{"compound": "Rb5Sb2As2", "space_group": "#12", "method": "r2SCAN", "a-axis plasma frequency [eV]": 0.38, "plasma frequency ωp along b [eV]": 1.71, "unscreened plasma frequency along c [eV]": 0.59}